* Bi1 Lu1 O4 (space group P2/c): MGGAC calculated band gap 1.11 eV
* Bi1 K2 Li4 Sb1 (space group Pmm2), -2.25% uniaxial deformation along [001], cell otherwise fixed: r2SCAN (remark: without LO-TO splitting) highest Γ-point phonon frequency 395 cm^-1
* Al1 As1 Ga2 N2 (space group P3m1): PET-MAD-S 1.6 (machine-learned potential) K0 132 GPa
* Ag1 K2 Rb3 Sb2 (space group R-3m): PBEsol (remark: doubtful) direction-averaged optical dielectric constant 6.904, direction-averaged n(0) 2.627
* Ac4 N2 Se3 (space group C2/m): PBEsol maximum zone-centre vibrational frequency of the computational cell 541.8 cm^-1
* Rb3K2AgBiSb (space group R3m): PBEsol (remark: doubtful) direction-averaged optical dielectric constant 7.565, direction-averaged n(0) 2.750
* Cu4 Nb1 Pt1 (space group F-43m): PBEsol formation energy per atom -0.18 eV atom⁻¹
* Al1 Ga1 Sc1 (space group Cmcm), keeping the ScAlSi lattice: rSCAN DOS near EF (about ±0.2 eV) 0.470 states/eV per atom